Computed values

Compound; System; Method; Remark; Molecular adsorption energy (negative if bound) [eV]
amorphous Al2O3 with 7.2 OH per nm²; "bis(ethylcyclopentadienyl)ruthenium adsorbed on a full inhibitor layer of acetic acid (bound by AcOH + OH* → C2H3O2* + H2O; 5.4 per nm²), less one molecule per cell,, 1.11 nm² cell"; r2SCAN+rVV10; "not checked against measurements; includes a rearrangement of the surface; one patch of a glass that a learned potential made; the reference layer relaxed to a lower form; the slab has a lower form"; -0.85
clean (110) facet of W; "tetrakis(dimethylamido)hafnium adsorbed on a full inhibitor layer of bis(dimethylamino)dimethylsilane (bound by SiMe2(NMe2)2 → SiC4H12N* + C2H6N*; 1.3 per nm²), 1.48 nm² surface unit cell"; optB88-vdW//r2SCAN+rVV10; not checked against measurements; -0.93
amorphous Si₃N₄, surface groups: 4.3 NH₂/nm² + 4.3 NH/nm²; "RuO4 adsorbed on a full inhibitor layer of butanoic acid (bound by nPrCOOH + NH2* → C4H7O2* + NH3; 4.3 per nm²), less one molecule per cell,, 1.16 nm² surface unit cell"; rev-vdW-DF2//r2SCAN+rVV10; "not checked against measurements; one patch of a glass that a learned potential made; the slab has a lower form"; -0.39
clean (100) facet of Cu; "HfCl4 adsorbed on a full inhibitor layer of aniline (bound by aniline → C6H6N* + ½ H2; 3.9 per nm²), less one molecule per cell,, 1.01 nm² surface unit cell"; r2SCAN+rVV10; "not checked against measurements; the inhibitors move aside, over an unknown barrier"; -1.80
clean (110) facet of Mo; "MoOF4 adsorbed on a full inhibitor layer of aniline (bound by aniline → C6H6N* + ½ H2; 2.6 per nm²), 1.54 nm² surface unit cell"; optB88-vdW//r2SCAN+rVV10; "not checked against measurements; its electronic state is in doubt; the adsorbed precursor is ionized, so this holds only at about one per cell"; -1.68
amorphous HfO2 with 6.7 OH per nm²; diethyl sulfide adsorbed, 1.19 nm² cell; r2SCAN+rVV10; "not checked against measurements; one patch of a glass that a learned potential made"; -1.21
clean (0001) facet of Ru; "tetrakis(tert-butoxo)hafnium adsorbed on a full inhibitor layer of acetic acid (bound by AcOH → C2H3O2* + ½ H2; 7.6 per nm²), less one molecule per cell,, 1.57 nm² surface unit cell"; r2SCAN+rVV10; not checked against measurements; -0.76
H-terminated Si(110) (one H per top-layer Si atom); B2H6 adsorbed, 1.25 nm² surface unit cell; ωB97M-V//r2SCAN+rVV10; not checked against measurements; -0.23
methylated amorphous SiO₂ with 2.8 × 10¹⁴ Si-CH₃/cm² and 1.4 × 10¹⁴ OH/cm² (SiOCH model); phenylphosphonic acid adsorbed, 1.45 nm² surface unit cell; ωB97M-V//r2SCAN+rVV10; "not checked against measurements; one patch of a glass that a learned potential made; the slab may have a lower form"; -1.46
amorphous Ta₂O₅ with 4.7 OH/nm²; "MoCl5 adsorbed on a full inhibitor layer of ethanol (bound by EtOH + OH* → C2H5O* + H2O; 4.7 per nm²), 1.27 nm² surface unit cell"; HSE06-D3(BJ)//r2SCAN+rVV10; "not checked against measurements; it binds more strongly between the inhibitors; one patch of a glass that a learned potential made; the slab has a lower form"; -0.66
bare TiN(100); "tetrakis(dimethylamido)zirconium adsorbed on a full inhibitor layer of bis(dimethylamino)dimethylsilane (bound by SiMe2(NMe2)2 → SiC4H12N* + C2H6N*; 1.1 per nm²), less one molecule per cell,, 1.78 nm² cell"; r2SCAN+rVV10; "not checked against measurements; its electronic state is in doubt"; -3.22
monoclinic ZrO₂(1̄11), hydroxylated (4.5 bridging OH per nm²); "HfCl4 adsorbed on a full inhibitor layer of butylphosphonic acid (bound by BuPO3H2 + OH* → PC4H10O3* + H2O; 4.5 per nm²), less one molecule per cell,, 1.33 nm² surface unit cell"; optB88-vdW//r2SCAN+rVV10; "not checked against measurements; a better pose may have been missed; includes a rearrangement of the surface; the reference layer relaxed to a lower form"; -0.72